First-principles data

Within LAK on r2SCAN geometries, the 24 In atoms in non-crystalline InGaZnO4 (melt-quench model no. 5, without defects) (remark: such values missed their lab check, which had only other elements; a learned potential made the glass) is found to have an average magnitude of the ¹¹⁵In quadrupole coupling constant C_Q over all In atoms of 183 MHz, a mean absolute ¹¹⁵In quadrupolar coupling constant C_Q over the 12 sites coordinated by 5 O atoms of 176 MHz and a mean absolute ¹¹⁵In quadrupolar coupling constant C_Q over the 11 sites coordinated by 6 O atoms of 186 MHz.
the gas-phase reaction PH2(NEtMe) → PH2 + NEtMe was studied in a collision-limit estimate on r2SCAN-D4//PBE0-D3(BJ) (remark: not checked against measurements), where its upper bound on log10(k∞/s⁻¹) at 200 °C equals -7.8, its upper bound on log10(k∞/s⁻¹) at 300 °C equals -3.1 and its upper bound on log10(k∞/s⁻¹) at 400 °C equals 0.1.
N_Si-Ge_Si in Si (charge 0, spin 1/2, about C3v symmetry, nucleus: Si with 4 Si at 2.35 to 2.36 Å, 5.86 Å from the atom with the most spin, mean of 3 alike) was studied in PBEsol on HSE06 geometries (remark: sensitive to the k-mesh; the isotropic part lacks core polarization), where its isotropic HFCC of ²⁹Si equals -18.8 MHz and its ²⁹Si dipolar hyperfine coupling T (A∥ = a_iso + 2T) equals -1.88 MHz.
δ-Ni2Si (structure optimized with r2SCAN, axes chosen so that c > a > b) was studied in hybrid DFT (HSE06), where its ballistic conductance per unit area across the (001) plane equals 0.574 ×10¹⁵ S/m², its ballistic conductance per unit area across the (100) plane equals 0.652 ×10¹⁵ S/m², its ballistic conductance per unit area across the (010) plane equals 0.600 ×10¹⁵ S/m², its ballistic conductance per unit area across the (110) plane equals 0.644 ×10¹⁵ S/m², its ballistic conductance per unit area across the (101) plane equals 0.657 ×10¹⁵ S/m² and its ballistic conductance per unit area across the (011) plane equals 0.596 ×10¹⁵ S/m².
AlCl3-adsorbed hydroxylated α-Al2O3 (0001) surface, 15.3 bridging OH groups/nm² (not dissociated, surface concentration 0.73E14 cm-2) was studied in r2SCAN+rVV10, where its sum of the net atomic Bader charges over the adsorbate equals 0.04 e and its vacuum energy level shift on adsorption equals 1.21 eV.
4H-SiC (P63mc) with Te on 1.56% of the Si sites (7.6×10²⁰ cm⁻³) (periodic array of neutral dopants, site beside 4 C (hexagonal), at the undoped r2SCAN lattice, site symmetry 3m, no spin-orbit coupling) was studied in TASK on r2SCAN geometries (remark: not checked against measurements; another form is close in energy, and other methods may prefer it), where its valence-band shift ΔE_v relative to the undoped crystal, aligned at the host cores equals -0.028 eV, its remaining spectral weight at the top of the valence band equals 99 %, its Te character at the top of the valence band equals 0.5 %, its shift of the conduction band minimum on doping, referenced to the host atomic cores equals -0.012 eV, its unfolded weight at the conduction band edge E_c equals 85 % and its fraction of the conduction band edge state on tellurium equals 3.4 %.
A Cl atom (bonded to Mo) of intact adsorbed MoOCl4 on bare NiSi (010) substrate (Pnma axes, b < a, c) (surface concentration Γ = 0.89 nm⁻²) was studied in r2SCAN ΔSCF on r2SCAN+rVV10 geometries (remark: not checked against measurements; the thin slab distorts; the surface is metastable, as it has a lower form; at best metastable, as a reacted form is lower; a charge-transfer final state, so the main line may lie higher), where its Cl 2p3/2 XPS chemical shift referenced to Cl bonded to Mo in the free MoOCl4 molecule after addition of the adsorbate-free surface's work function equals -3.63 eV and its Cl 2p3/2 BE shift due to final-state effects, referenced to Cl bound to Mo in MoOCl4 vapor (WF of the adsorbate-free surface added to the BE) equals -1.99 eV.
The band of the O-H stretch of hydrogen-bonded OH bonded to Hf and Si (one mode per cell) at the reacting site before the step O-HfCl3* + H2S → O-HfCl2(SH)* + HCl (earlier: HfCl4 binds at O-H and loses Cl as HCl) on hydroxylated α-cristobalite SiO2(101) (single silanols, 4.9 OH/nm²) (computational cell 1.6 nm² in area) was studied in DFT (PBEsol) (remark: not checked against measurements), where its infrared intensity I_⊥ (per cell, field perpendicular to the surface plane) equals 4.0 km/mol.
Ga migration by the interstitial mechanism in rutile SnO2 (P42/mnm) (path: the lowest for long-range travel along one line, charge +3) was studied in DFT (r2SCAN) (remark: not checked against measurements), where its migration energy barrier equals 0.12 eV, its ΔV_m (> 0 if the migration barrier rises under compression) equals 2.2 Å³, its dE_m/dε for in-plane biaxial strain, (001) plane (ε > 0 in tension) equals -20 meV/% and its strain sensitivity of the diffusion (migration) barrier, ∂E_m/∂ε, uniaxial stress along [100], tension positive equals -4 meV/%.
H at the Σ7 (21-30)[0001] symmetric tilt grain boundary in hcp Ru (interstitial, 1.64 solute atoms per nm²) was studied in r2SCAN + Landauer transport (remark: this method missed its lab check on pure metals' clean boundaries), where its additional specific resistance due to the solute equals -0.002 fΩ m², its AR equals 0.575 fΩ m², its mean electron reflection probability equals 45.7 % and its Landauer–Büttiker conductance per unit area equals 0.7958 ×10¹⁵ S/m².
Within ωB97M-V//ωB97X-D3(BJ), MoH2F4⁻(g) → MoHF4⁻(g) + H(g) (remark: not checked against measurements) is found to have a D(0 K) of 1.71 eV.
A surface Ru atom (bonded to H, 6 Al and 4 Ru, and to Si of the adsorbate; 0.1 Å above the adsorbate-free surface's top heavy atom; one of 2 alike) beside reacted SiH3Cl (split into SiH (on Ru), 2 × H (on Ru) and Cl (on Al and Ru)) on clean (110)-oriented RuAl surface (surface concentration Γ = 1.00 nm⁻²) was studied in PBEsol ΔSCF on r2SCAN+rVV10 geometries (remark: its lab check passed, but had no case like this; other products may be lower), where its binding energy offset of the ruthenium 3d5/2 photoemission peak from the substrate's own peak equals 0.33 eV.
A free-standing 0.67 nm thick (110) film of W (Im-3m) (3 layers of atoms, upper face decorated with ordered hydrogen adatoms at an areal density of 7 nm⁻²) was studied in DFT (r2SCAN), where its relaxed interlayer spacing d_1,2 (layers numbered from the top) equals 2.196 Å and its relaxed interlayer spacing d_2,3 (layers numbered from the top) equals 2.173 Å.
the gas-phase dissociative electron attachment e⁻ + In(SiMe3)Cl2 → In(SiMe3)Cl + Cl⁻ was studied in ωB97M-V//ωB97X-D3(BJ) (remark: not checked against measurements), where its 0 K thermochemical threshold energy equals 0.42 eV.
Within harmonic transition-state theory on RPBE//rev-vdW-DF2, SiBrCl3* → SiBrCl2* + Cl* on the Si-terminated TaSi2(10-12) surface is found to have a log10 of the site-normalized backward rate constant in s⁻¹ at unit coverages, 300 °C of 0.8 and a log₁₀ of the surface reaction probability per collision from the gas phase at 300 °C of -13.2.
Within PW6B95-D3(BJ) on a saddle from the learned potential OrbMol-v2, the gas-phase insertion IrH(CO)4 + SiH2 → Ir(SiH3)(CO)4 (remark: not checked against measurements; DFT didn't confirm this saddle) is found to have an electronic energy change from the separated reactants to the transition structure on the singlet potential energy surface of -14.8 kJ mol⁻¹.
Within DFT (r2SCAN), Hf0.5Zr0.5O2:(Gd,Nb) in the polar Pca2₁ phase, on 12.5% and 12.5% of cation sites respectively (unstressed, disorder represented by a single Hf12Zr12Gd4Nb4O64 quasirandom cell) (remark: not checked against measurements) is found to have a lattice constant a of 5.299 Å, a lattice constant b of 5.085 Å and a c-axis length of 5.113 Å.
F on C's site next to P on C's site in 4H-SiC (P63mc) (in its lowest form at each charge) was studied in DD-r2SCAN (remark: not checked against measurements), where its relaxation volume ΔV_rel of the 0 charge state equals 17.1 Å³, its dE_f/dε for biaxial strain in the (001) plane, tension positive, q = 0 equals -173 meV/%, its rate of change of the formation energy with uniaxial-stress tensile strain along [100], q = 0, lowest value over orientations equals -185 meV/% and its dE_f/dε for uniaxial stress ∥ [100] (ε > 0 in tension, q = 0, max. over orientations) equals 5 meV/%.
Within r2SCAN-D4//ωB97X-D3(BJ), the gas-phase ion-pair formation e⁻ + tBuF → tBu⁺ + F⁻ + e⁻ (parent molecule: tert-butyl fluoride) (remark: not checked against measurements) is found to have a 0 K thermochemical threshold energy of 8.24 eV.
Within r2SCAN+rVV10, Ti-doped tetragonal ZrO2 (P42/nmc) with 6.25% of the cation sites substituted (ε_xx = ε_yy = 0% referred to the polar phase's (111) plane, this phase's own lowest-energy orientation, one SQS realization, Zr30Ti2O64) (remark: this method missed its lab check) is found to have a relative energy (polar Pca2_1 film = 0) of 18.5 meV per formula unit.
the gas-phase reaction MoO2Br2 + cyclo[NHSiH2NHSiH2] → MoO2(NHSiH2NHSiH2Br)Br (second reactant: a molecular model of a silazane ring of two Si; surface modeled: silicon nitride) was studied in ωB97X-D3(BJ) (remark: a structure keeps a stray imaginary mode), where its molar activation entropy from infinitely separated reactants along the singlet reaction path at 1 bar and 298 K equals -190.2 J/(mol K) and its ZPE(TS) − ΣZPE(isolated reactants) for the singlet path equals 8.6 kJ mol⁻¹.
the reaction [InF(OH)(H2O)4]⁺ (octahedral, singlet) → [InF(OH)(H2O)3]⁺ (trigonal bipyramidal, singlet) in water (water in the balanced reaction taken as liquid) was studied in ωB97M-V/SMD//B3LYP-D4 with no outer waters (remark: not checked against measurements), where its Gibbs energy change under standard-state conditions at 25 °C equals 14.9 kJ mol⁻¹.
The point defect Co_i in ZnTe was studied in hybrid DFT (HSE06) (remark: a lower state may be missing; a charge may not be stable; this method missed its lab check), where its lowest stable charge state equals -1 e.
single Ir atom on free-standing monolayer 1H-MoSe2 with one Se of the top layer substituted by O was studied in rev-vdW-DF2 on r2SCAN+rVV10 geometries (remark: not checked against measurements), where its through-sheet diffusion barrier from the deepest site equals 1.58 eV.
HfO2 with the monoclinic P21/c structure, Gd acceptors on 6.25% of the cation sublattice, O-site vacancies (1.56%) providing charge compensation (ε_xx = ε_yy = -1% referred to the polar phase's (111) plane, this phase's own lowest-energy orientation, one SQS realization, Hf30Gd2O63) was studied in r2SCAN+rVV10 (remark: the monoclinic phase is strongly distorted), where its mass density equals 9.968 g/cm3 and its effective polar phonon wavenumber equals 282 cm-1.
Within HSE06 on r2SCAN geometries, an O atom (bonded to 1 In, 1 Ga and 1 Zn; 1.85 Å from the defect) at interstitial H (charge -1; as a hydroxyl; nearest metals Ga at 2.5 Å, Zn at 2.6 Å, Zn at 2.6 Å, In at 2.6 Å and Zn at 2.7 Å) in amorphous InGaZnO_x (In/Ga/Zn molar ratio 1/1/4) (remark: such values missed their lab check; a learned potential made the glass; it may ionize in a larger cell; metals trap two of the electrons, and in HSE06 such forms are almost never as stable as charge +1) is found to have a ¹⁷O quadrupolar coupling constant C_Q of 4.11 MHz.
An O atom (bonded to 1 In and 2 Ga; 3.84 Å from the defect) at an O vacancy holding two H (charge +2; as one H on metal and a hydroxyl; the missing O was bonded to 1 In and 2 Ga; nearest metals Ga at 1.6 Å, In at 2.1 Å, Ga at 2.7 Å, Ga at 3.0 Å and In at 3.2 Å) in amorphous In-Ga mixed oxide with a molar In-to-Ga ratio of 1:1 was studied in DFT (r2SCAN) (remark: not checked against measurements; a learned potential made the glass; without the cell's charged background, about 0.2 eV higher per unit of positive charge; with the core hole its sign may differ), where its initial-state O 1s core-level binding energy shift relative to the O average in the defect-free film equals -0.40 eV and its initial-state ΔBE(O 1s) vs. the same atom without the defect equals 0.29 eV.
Within ωB97M-V//r2SCAN+rVV10, the reaction GaCl3(g) + H* → GaCl2* + HCl(g) (exchange with a surface group; the molecule's Cl atom bonds to the surface group's H atom, and the rest of the molecule stays on the surface) at a surface N adatom on H-covered GaN(0001)-2×2 with N adatoms (1.05 nm² cell) (remark: not checked against measurements; the saddle may be that of another motion) is found to have an activation energy from the adsorbed state of 3.39 eV, a saddle-point energy relative to the separated reactants of -0.10 eV, a backward barrier from the adsorbed products of -0.03 eV and an overall reaction barrier, maximum energy rise from any state to a subsequent state, including product desorption of 3.85 eV.
The point defect Ru_Ge in rhombohedral GeTe was studied in r2SCAN+rVV10 with HSE06 band edges (remark: spin-orbit coupling matters here, and is left out; less sure for a partly filled d or f shell; this method missed its lab check), where its transition level (3-/0) above E_v equals 0.38 eV and its transition level (3-/0) below E_c equals 0.34 eV.
planar-constrained hexagonal h-Al0.67Sc0.33N with 4.17% of the cations replaced by Zn and 4.17% by Ti (unstressed, disorder represented by a single Al28Sc16Ti2Zn2N48 quasirandom cell) was studied in HSE06 on r2SCAN+rVV10 geometries (remark: not checked against measurements), where its relative energy (wurtzite phase = 0) equals 50.8 meV per formula unit.
Within PBE0-D3(BJ)/SMD//B3LYP-D4, aqueous-phase oxidation by peroxyacetic acid of the Si-Si bond in silicon modeled as a Si(SiH3)2(OH)-SiH3 cluster (concerted oxidation pathway, an alternative to the lowest one located, 3 additional explicit waters, etchant concentration 1 mol/L) (remark: this method missed its lab check) is found to have an overall free-energy barrier ΔG‡ (25 °C, largest climb from the reactants or any earlier minimum) of 84.9 kJ mol⁻¹.
The reaction C2H5* → H* + C2H4(g) (β-hydride elimination; the group's β H atom goes to a surface Ge atom that is two bonds from its site) at the two atoms of one dimer (Ge-C2H5 and Ge-H) on (001)-(2×1) surface of Ge, clean away from the reaction site (slab model with a 2.56 nm² lateral cell) was studied in transition-state theory on HSE06-D3(BJ)//r2SCAN+rVV10 (remark: not checked against measurements; the products lie above the transition state), where its lg(k/s⁻¹) at 300 °C equals -3.3, its lg(k/s⁻¹) at 400 °C equals -0.8 and its lg(k/s⁻¹) at 500 °C equals 1.0.